DFT results

| Compound | Case | Method | Remark | Zr 3d core-level shift from the average line within undefected orthorhombic-phase Hf$_{0.5}$Zr$_{0.5}$O$_2$ [eV] | Initial-state part of the Zr 3d shift relative to the mean line inside the orthorhombic Hf$_{0.5}$Zr$_{0.5}$O$_2$ without the defect [eV] | Final-state part of the Zr 3d CLS vs. the mean line in the interior of defect-free o-Hf$_{0.5}$Zr$_{0.5}$O$_2$ [eV] |
|---|---|---|---|---|---|---|
| orthorhombic Hf0.5Zr0.5O2(100) on amorphous SiO2 | Zr atom (bonded to 6 O at 1.97 to 2.48 Å; 2.2 Å from the defect's centre; 1.5 Å into the orthorhombic Hf0.5Zr0.5O2 from the interface) at an O vacancy with added 2 H (charge +4; 0.7 Å into the amorphous SiO2 from the interface) in a stack | PBEsol ΔSCF on HSE06 geometries | atoms' shifts narrowly missed their lab check; one small model of the interface; the alloy is an ordered stand-in; the passivant doesn't stay bonded at the defect; a final state kept from drawing electrons into an empty level | 1.39 | 1.38 | 0.01 |